Calculated properties

isolated slab with 8 metal-atom layers built from bulk P21/c HfO₂ in the (110) orientation, with 3 HCl taken up on each face per 38 Å² cell by r2SCAN+rVV10 (remark: not checked against measurements) -> cation interlayer distance d_1,2, counted from the surface and averaged over the two sides of the slab 1.597 Å, cation interlayer distance d_2,3, counted from the surface and averaged over the two sides of the slab 2.038 Å, cation interlayer distance d_3,4, counted from the surface and averaged over the two sides of the slab 1.550 Å, cation interlayer distance d_4,5, counted from the surface and averaged over the two sides of the slab 2.070 Å
a-SiO₂ with 4.1 F atoms/nm², etch step (*O)2SiF2 + CF2(g) → (*O)SiF2-CF2-*O (CF2 inserting into the Si-O back bond; once the site has reacted with 1 HF), at a site with one Si that starts bonded to F at 1.56, F at 1.57, O at 1.60 and O at 1.60 Å, whose 1.60 Å bond breaks, 1.45 nm² cell by HSE06-D3(BJ)//r2SCAN+rVV10 with a ωB97M-V cluster correction (remark: not checked against measurements; one patch of a glass that a learned potential made; one site of one small amorphous model; the surface is metastable, as it has a lower form) -> pre-reaction adsorption energy (negative = favorable) -0.23 eV, relative energy of the product (separated reactants = 0) -0.61 eV